Simulation summary

Calculations on Mg2Cs2S3 [C2/m] with r²SCAN+rVV10 yield a net magnetic moment μ of 0.0 μB/atom.